{"formula": "SnGe5", "sg": "No. 36", "case": "(110)-oriented surface, H-passivated thin film, t = 12.3 Å", "xc": "GGA-PBEsol", "surface energy referenced to the bulk and molecular H2 [J m-2]": 0.394}
{"formula": "LuGaC", "sg": "No. 11", "xc": "GGA-PBEsol", "V/N [Å3/atom]": 14.6}
{"formula": "KGeCl3", "sg": "P-1", "case": "neutral Ge interstitial, 30-atom cell, from the pure elements", "xc": "HSE", "E_f [eV]": 2.06}
{"formula": "In4Al2P5As", "sg": "No. 25", "case": "Pb incorporated on the Al sublattice (site 1 of 2), sublattice concentration 1/4", "xc": "GGA-PBEsol", "remark": "doubtful", "total magnetic moment per cell [μ_B]": 0.038, "maximum atom-resolved spin moment [μ_B]": 0.005}